Calculations on KLaTe$_{2}$ [I4$_{1}$/amd] with r2SCAN+rVV10 yield a computed minimum direct energy gap of 1.71 eV.
Calculations on LiCdGaF$_{6}$ [P312] with r2SCAN yield a mean atomic volume of 12 Å3/atom.
With r2SCAN+rVV10, we obtain for ScAlSb$_{2}$O$_{6}$ [P2$_{1}$/c] a mass density of 5.88 g/cm^3, an energy relative to competing phases of 212 meV per atom and a cohesive energy per atom of 5.40 eV/atom.
Calculations on Sr$_{2}$C$_{7}$P [P-1] with r2SCAN yield a mean atomic volume of 16 Å3/atom.
Calculations on Rb3BaSbTe [P-6m2] with r2SCAN yield a r2SCAN electronic dielectric constant of 5.68.
With HSE06, we obtain for LiRaF$_{3}$ [P4/nmm] a static relative permittivity of 16.
Calculations on the (001) surface of Pd2OCl2 [I41/amd] with r2SCAN (remark: may be polar) yield an E$_{surf}$ of 0.7 J/m^2.
With r2SCAN+D4, we obtain for Hg$_{3}$Mo$_{2}$O$_{8}$ [C2/m] a computed minimum direct energy gap of 2.56 eV.